Computed values

Si, Pt–C defect pair (Pt_Si–Cᵢ), charge +1, spin 1/2, about Cs symmetry, nucleus: Si with 1 C at 1.81 Å, 3 Si at 2.34 to 2.44 Å and 1 Pt at 2.45 Å, 1.81 Å from the atom with the most spin | HSE06 hybrid DFT (remark: the isotropic part lacks core polarization) | isotropic part of the ²⁹Si hyperfine tensor 34.5 MHz | b(²⁹Si) (A∥ = a + 2b) -1.58 MHz
beta-Si₃N₄ (P6₃/m), Hf at the Si position (Hf_Si), charge -1, spin 1/2, about Cs symmetry, nucleus: Si with 4 N at 1.72 to 1.74 Å, 4.6 Å from the atom with the most spin | HSE06 hybrid DFT (remark: the isotropic part lacks core polarization) | isotropic part of the ²⁹Si hyperfine tensor -65.4 MHz | b(²⁹Si) (A∥ = a + 2b) -3.74 MHz
sinoite (Si₂N₂O), oxygen divacancy (V_O–V_O), charge -1, spin 1/2, about Cs symmetry, nucleus: Si with 3 N at 1.76 to 1.83 Å and 1 Si at 2.44 Å, with the most spin, mean of 2 alike | HSE06 hybrid DFT (remark: the isotropic part lacks core polarization) | isotropic part of the ²⁹Si hyperfine tensor 7.73 MHz | b(²⁹Si) (A∥ = a + 2b) -10.2 MHz
alpha-quartz SiO₂ (P3₂21), N–N defect pair (N_O–N_O), charge -1, spin 1/2, about C1 symmetry, nucleus: Si with 1 N at 1.63 Å and 3 O at 1.64 to 1.65 Å, 3.56 Å from the atom with the most spin | HSE06 hybrid DFT (remark: HSE06, which gave the structure, may spread the hole too far; the isotropic part lacks core polarization) | isotropic part of the ²⁹Si hyperfine tensor 13.2 MHz | b(²⁹Si) (A∥ = a + 2b) -1.99 MHz
4H-SiC, Mg at the Si position (Mg_Si), 4H polytype, charge +1, spin 3/2, on the quasi-cubic site of Si, about C3v symmetry, nucleus: Si with 4 C at 1.86 to 1.90 Å, 1.86 Å from the atom with the most spin, mean of 6 alike | HSE06 hybrid DFT (remark: the isotropic part lacks core polarization) | isotropic part of the ²⁹Si hyperfine tensor 8.20 MHz | b(²⁹Si) (A∥ = a + 2b) -0.33 MHz
zinc-blende SiGe (F-43m), H–O defect pair (Hᵢ–Oᵢ), an ordered alloy, charge 0, spin 1/2, about Cs symmetry, nucleus: Si with 1 H at 1.52 Å, 1 O at 1.63 Å and 2 Ge at 2.35 Å, 3.13 Å from the atom with the most spin | DD-PBE0 on HSE06 geometries (remark: this charge is never the stable one; rough, as it's sensitive to the k-mesh; the isotropic part lacks core polarization) | isotropic part of the ²⁹Si hyperfine tensor -16.2 MHz | b(²⁹Si) (A∥ = a + 2b) -2.05 MHz